First-principles data

According to transition-state theory on rev-vdW-DF2//r2SCAN+rVV10, the reaction AlMe2(OiPr) → AlMe(OiPr)* + Me* (AlMe2(OiPr) = isopropoxodimethylaluminium) at a full inhibitor layer of aniline (bound by aniline → C6H6N* + ½ H2; 2.7 per nm²) on bare W(110) (1.48 nm² cell, gas at 10 Pa) (remark: not checked against measurements; an unconfirmed saddle; the inhibitors move aside, over an unknown barrier; the top may be a constrained point on the way into the layer; with estimated vibrations) has a base-10 logarithm of the unimolecular rate constant from the adsorbed state in s⁻¹ at 250 °C of 1.8.
According to transition-state theory on r2SCAN+rVV10, bis(N,N'-diisopropylacetamidinato)cobalt adsorbed on a full inhibitor layer of (dimethylamino)trimethylsilane (bound by SiMe3(NMe2) + H* → SiC3H9* + C2H7N; 2.8 per nm²) on amorphous SiO2 with 4.1 OH/nm² (supercell area 1.45 nm², p_gas = 10 Pa) (remark: not checked against measurements; one patch of a glass that a learned potential made; the slab has a lower form; with estimated vibrations) has a log10 of the equilibrium fractional coverage by the intact molecule at 250 °C, ignoring reactions of -9.2.
According to r2SCAN+rVV10, the reaction O-H* + Y(MeCp)3 → O-Y(MeCp)2* + MeCpH (Y(MeCp)3 = tris(methylcyclopentadienyl)yttrium) at a full inhibitor layer of (dimethylamino)trimethylsilane (bound by SiMe3(NMe2) + H* → SiC3H9* + C2H7N; 2.5 per nm²) on amorphous HfO2 with 6.7 OH per nm² (1.19 nm² cell) (remark: a surface atom is drawn up, over an unknown barrier; an unconfirmed saddle; one patch of a glass that a learned potential made) has a Bader net atomic charge of the reacting O at the saddle point of -1.28 e, a Bader net atomic charge of the reacting H at the saddle point of 0.36 e, a Bader net atomic charge of the reacting Y at the saddle point of 2.03 e and a Bader net atomic charge of the reacting C at the saddle point of -0.21 e.
According to r2SCAN+rVV10, an inhibitor layer of imidazole (bound by imidazole → C3H3N2* + ½ H2) on bare Ru(0001) (1.57 nm² cell) (remark: this method missed its lab check on layers' densities and losses; this form may be reached only by further steps) has a differential adsorption reaction energy per molecule, 0 → 0.6 molecules/nm² (negative = exothermic) of -1.72 eV.
According to optB88-vdW//r2SCAN+rVV10, bis(acetylacetonato)dicarbonylruthenium adsorbed on amorphous TiO2 with 4.1 OH/nm² (supercell area of 1.46 nm²) (remark: not checked against measurements; a lower, reacted state exists; one patch of a glass that a learned potential made) has a molecular adsorption energy (negative if bound) of -1.44 eV.
According to rev-vdW-DF2//r2SCAN+rVV10, the reaction C2H5O* → C2H4O + H* at a full inhibitor layer of ethanol (bound by EtOH → C2H5O* + H*; 5.1 per nm²) on clean (001) surface of C54-type TiSi2 (supercell area of 1.57 nm²) (remark: r2SCAN+rVV10 missed its lab check on layers' densities and losses; a lower path may exist; the slab has a lower form) has an activation barrier of 1.63 eV and a largest local barrier along the path, from an on-path minimum of 1.64 eV.
According to transition-state theory on r2SCAN+rVV10, Mo(CO)6 adsorbed on a full inhibitor layer of octylphosphonic acid (bound by OctPO3H2 → PC8H18O3* + ½ H2; 5.9 per nm²), less one molecule per cell, on clean Mo(110) surface (supercell area 1.54 nm², p_gas = 10 Pa) (remark: not checked against measurements; the reference layer relaxed to a lower form; with estimated vibrations) has a log10 of the equilibrium fractional coverage by the intact molecule at 250 °C, ignoring reactions of -7.7.
At the transition-state theory on r2SCAN+rVV10 level, tricarbonyl(2,3-dimethylbutadiene)ruthenium adsorbed on hydroxylated rutile SnO2(110) carrying 4.7 terminal OH per nm² and 4.7 bridging OH per nm² (supercell area 1.29 nm², p_gas = 10 Pa) (remark: not checked against measurements; sensitive to the slab's thickness) shows a log10 of the equilibrium fractional coverage by the intact molecule at 250 °C, ignoring reactions of -8.2.